Calculated properties

amorphous Ga₂O₃ (a-Ga₂O₃), Ga atom (bonded to 5 O; 3.32 Å from the defect) at an O vacancy with one H 2.5 Å away (charge -1; as H on metal; the missing O was bonded to 3 Ga; the metals nearest to the vacant site are Ga at 1.1 Å, Ga at 1.6 Å, Ga at 2.5 Å, Ga at 3.1 Å and Ga at 3.4 Å); DFT-r2SCAN (remark: such values missed their lab check; a learned potential made the glass; metals trap two of the electrons); ⁷¹Ga quadrupolar coupling constant C_Q: -14.8 MHz; electric field gradient asymmetry parameter: 0.52
amorphous indium gallium oxide with an atomic In:Ga ratio of 3:1, Ga atom (bonded to 4 O at 1.84 to 1.88 Å), defect-free, quenched sample 6; LAK on r2SCAN geometries (remark: such values missed their lab check; a learned potential made the glass); ⁷¹Ga quadrupolar coupling constant C_Q: -13.9 MHz
oxidation of the Ge–Si bond in the SiGe cluster model Ge(SiH₃)F₂-SiH₃ by HO₂⁻ in water, 3 further explicit waters, etchant at 1 mol/L, an alternative to the lowest path found, multistep oxidation; ωB97M-V/SMD//B3LYP-D4 (remark: this method missed its lab check; rough, as a constrained structure stands in for a saddle; ωB97M-V's barriers for Ge and SiGe are far above those from measured etch rates); free energy of activation ΔG_act (25 °C, max. rise from reactants or any prior minimum): 57.0 kJ mol⁻¹
(CH₃)₂NNH₂/Ir(111) with 3.1 acac nm⁻² preadsorbed, 1.61 nm² cell, acac: acetylacetonate; rev-vdW-DF2 (remark: the layer has a lower arrangement that the search missed; the search may have missed a lower arrangement of the layer); longest C-N bond length in the adsorbate: 1.46 Å; internal N-N bond length of the adsorbate: 1.43 Å
Rh(Me-amd)(CO)₂* → Rh(CH₃NC(CH₃)NCH₂)(CO)₂* + H* on Rh(111) with 23.5 B nm⁻² preadsorbed, 1.57 nm² cell, Me-amd: N,N'-dimethylacetamidinate; optB88-vdW//rev-vdW-DF2 (remark: the same calculation in rev-vdW-DF2 missed its lab check on clean surfaces' barriers; the layer has a lower arrangement that the search missed; the surface itself rearranges; the search may have missed a lower arrangement of the layer; it binds differently on the clean surface; the clean surface's cell may differ in width); coverage-induced shift of the transition-state energy from its clean-surface value, both relative to the gas phase: 0.55 eV
elementary step CH* → C* + H* on Ti₅Si₃(0001) (Si/Ti-terminated); harmonic transition-state theory on optB88-vdW//rev-vdW-DF2 (remark: the same calculation in rev-vdW-DF2 missed its lab check on barriers; the program warned about an electronic state); 200 °C forward rate constant, log10(k/s⁻¹): 4.0; 300 °C forward rate constant, log10(k/s⁻¹): 5.5; 400 °C forward rate constant, log10(k/s⁻¹): 6.6
gas-phase silylation Ni(tmeda)Cl2 + SiHCl3 → Ni(SiCl3)(tmeda)Cl + HCl, tmeda: tetramethylethylenediamine; ωB97X-D3(BJ) (remark: a ground state's spin is unsure); d(Ni–Si) of the new bond in the first product: 2.34 Å; Mayer bond order of the new Ni-Si bond in the first product: 0.89; Ni Hirshfeld charge (first product): 0.18 e
cubic aluminium (Al) in Fm3̄m, substitutional Mo (Mo_Al); optB86b-vdW on r2SCAN geometries (remark: not checked against measurements); Mo defect formation energy (reference: elemental bulk Mo): -0.66 eV
gaseous Pt(vtms)(CO)2, name: dicarbonyl(vinyltrimethylsilane)platinum; ωB97M-V without VV10//ωB97X-D3(BJ) (remark: not checked against measurements); average static electronic dipole polarizability: 22.4 Å^3
free-standing (010) slab of polar orthorhombic (Pca21) HfO₂ with 6 cation layers, polar axis c, 2×1 cell, bare, doped with 1 Al for Hf and 1 interstitial H per 53 Å² cell, dopants in the second cation layer at the face with the higher vacuum level before doping; PBEsol on r2SCAN+rVV10 geometries (remark: not checked against measurements); dopant solution energy (sources: corundum and H₂O, sink: monoclinic HfO₂): -0.573 eV per Al; doping-induced change in the vacuum-level step (face with the higher undoped vacuum level minus face with the lower): -0.33 eV
4H-SiC(0001) with one Si–OH bond at every outermost Si atom, band of the rock of CH3 bonded to Si (mixed with the Si-O stretch of OH bonded to Si; the highest in wavenumber of 3 such; 3 modes per cell) at the reacting site after the step O-H* + SiMe3(NMe2) → O-SiMe3* + HNMe2, 1.0 nm² cell; DFT-PBEsol (remark: not checked against measurements; an idealized termination; the product may have lower forms); out-of-plane IR intensity per cell: 60 km/mol
amorphous oxide with a metal composition of In:Ga:Zn = 2:1:3, O atom (bonded to 1 In and 3 Zn; 2.78 Å from the defect) at interstitial H (charge +1; as a hydroxyl; nearest metals Zn at 2.2 Å, Zn at 2.4 Å, Zn at 2.4 Å, Zn at 2.5 Å and Zn at 3.2 Å); HSE06 on r2SCAN geometries (remark: such values missed their lab check; a learned potential made the glass; includes a lasting rearrangement of the glass; the sign means little, as η is near 1); ¹⁷O NMR quadrupolar coupling parameter C_Q: 2.00 MHz
zinc blende GaN with Li on 12.5% of the cation sites and Hf on 25% of the cation sites, stress-free, one quasi-random Ga30Hf12Li6N48 cell; DFT (LDA) (remark: the same calculation in HSE06 missed its lab check); computed energy band gap (counting any defect levels): 0.94 eV
germanium-silicon bond oxidation by an aqueous etchant of H₂O₂ plus NH₃ in the Ge(SiH₃)₂(OH)-SiH₃ cluster used to model SiGe, 3 further explicit waters, etchant at 1 mol/L, its parts already together, multistep oxidation; ωB97M-V/C-PCM//B3LYP-D4 (remark: this method missed its lab check; ωB97M-V's barriers for Ge and SiGe are far above those from measured etch rates); free energy of activation ΔG_act (25 °C, max. rise from reactants or any prior minimum): 56.0 kJ mol⁻¹; log10(k_Eyring/s⁻¹) per bond at 25 °C with 1 mol/L pre-associated etchant: 3.0
clean (101) face of TiO₂ in the anatase structure, surface Ti atom (bonded to 5 O, and to N of the adsorbate; 0.7 Å below the adsorbate-free surface's top heavy atom) beside intact adsorbed HNMe2, coverage 0.86 per nm²; r2SCAN ΔSCF on r2SCAN+rVV10 geometries (remark: less sure for a transition metal in a compound); Ti 2p3/2 relative binding energy (substrate line set to zero): -0.07 eV; Ti 2p3/2 CLS in the initial-state approximation, relative to the substrate peak: -0.20 eV; core-hole screening contribution to the Ti 2p3/2 BE shift relative to the substrate signal: 0.13 eV
the reaction Ni(cyclo[CCHCHCHCH])(NO)* → Ni(NO)* + cyclo[CCHCHCHCH]* on Al-terminated Ni2Al3(10-11); harmonic transition-state theory on RPBE//rev-vdW-DF2 (remark: a ligand is bound by another atom than usual; the surface itself rearranges; a lower path, on which other bonds change too, may exist; a lower minimum than the products' lies just after the saddle; DFT didn't follow the whole path); log10(k_rev/s⁻¹) at 300 °C, per site at unit coverages: -4.5
amorphous In₂O₃ (a-In₂O₃), In atom (with a share of the trapped electrons; neighbours O at 2.07, 2.12, 2.17 and 2.50 Å; nearest metal In at 2.89 Å; 1.9 Å from the defect) at an O vacancy with one H 3.3 Å away (charge -1; as H on metal; the missing O was bonded to 3 In; the metals nearest to the vacant site are In at 1.4 Å, In at 1.9 Å, In at 2.3 Å, In at 3.1 Å and In at 3.8 Å); HSE06 ΔSCF on r2SCAN geometries (remark: not checked against measurements; a learned potential made the glass; metals trap two of the electrons, and in HSE06 such forms are almost never as stable as charge +1; without the cell's charged background, about 0.2 eV higher per unit of positive charge); In 3d BE shift vs. mean In BE of the defect-free film: -0.40 eV
elemental silicon (Si), complex formed by substitutional N and substitutional Sn (N_Si–Sn_Si), net spin 0 μB at charge +1 and 1 μB at charge 0; DFT-r2SCAN (remark: such energies were too low in their lab check); classical (Franck-Condon) emission energy for radiative electron capture at charge +1: 0.27 eV; vertical photoionization energy for electron emission from charge state 0: 0.63 eV; vertical emission energy for radiative capture of a hole by the defect in charge state 0: 0.15 eV; vertical photoionisation energy for hole release from charge state +1: 0.50 eV
HfO2/SiO2 on Si(001), Si atom (bonded to 1 H at 1.60 Å, 2 O at 1.67 to 1.75 Å and 2 Si at 2.32 to 2.38 Å; bonded to the added H; 0.5 Å into the Si from the Si/SiO2 interface at the channel's upper face) at interstitial H (charge -1; 0.9 Å into the Si from the Si/SiO2 interface at the channel's upper face) in a stack; PBEsol ΔSCF on HSE06 geometries (remark: atoms' shifts narrowly missed their lab check; one small model of the interface; the frozen core made Si's shifts 12% too large in test molecules); EB(Si 2p, with defect) − EB(Si 2p, same atom without defect): -1.03 eV; ΔEB^initial(Si 2p) vs. the same atom without the defect: -0.90 eV; final-state contribution to the Si 2p core-level shift relative to the same atom without the defect: -0.13 eV
PF₃ adsorbed on the Al/Ru-terminated RuAl(110) surface; RPBE//rev-vdW-DF2 (remark: the same calculation in rev-vdW-DF2 missed its lab check); adsorption energy ΔE_ads (exothermic negative): -1.50 eV; formation energy referenced to gas-phase HF, PH₃ and H₂: -2.52 eV
amorphous In-Ga oxide (In:Ga = 1:2), O atom (bonded to 1 In and 2 Ga; 3.73 Å from the defect) at an O vacancy (charge 0; the missing O was bonded to 2 In and 2 Ga; nearest metals Ga at 1.5 Å, In at 1.8 Å, In at 2.2 Å, Ga at 2.5 Å and Ga at 3.7 Å); HSE06 on r2SCAN geometries (remark: such values missed their lab check; a learned potential made the glass); ¹⁷O NMR quadrupolar coupling parameter C_Q: 5.49 MHz
the aqueous cleavage of the Si-O bond of Si(OSiH3)2(CH3)-OSiH3 (a cluster model of a low-k organosilicate) by water (helped by F⁻), 3 further explicit waters, etchant at 1 mol/L, associative path; ωB97M-V/SMD//B3LYP-D4 (remark: this method missed its lab check); free energy of intermediate 1 (adduct) at 25 °C with respect to the separated reactants: 62.6 kJ mol⁻¹; Gibbs energy ΔG at 25 °C of transition state 2 (2 hydrogen transfers) referenced to infinitely separated reactants: 93.2 kJ mol⁻¹; relative Gibbs energy of the adduct INT2 (25 °C, separated reactants as zero): 77.8 kJ mol⁻¹; Gibbs free energy of TS3 (Si-O bond cleavage and H transfer) relative to the separated reactants at 25 °C: 79.7 kJ mol⁻¹
ferroelectric lithium metaniobate in R3c, K substituting for Nb (K_Nb); DD-RSH-CAM; (2+/4+) charge transition level above the VBM: 2.18 eV; (2+/4+) charge transition level below the CBM: 4.02 eV; (0/2+) charge transition level above the VBM: 2.62 eV; (0/2+) charge transition level below the CBM: 3.58 eV; (2−/0) charge transition level above the VBM: 2.87 eV; (2−/0) charge transition level below the CBM: 3.32 eV
a parallel bilayer of Bi2Te3 in AbCaB CaBcA stacking, sites lettered from the bottom, anions in capitals; HSE06 on r2SCAN+rVV10 geometries (remark: not checked against measurements); computed energy band gap: 1.06 eV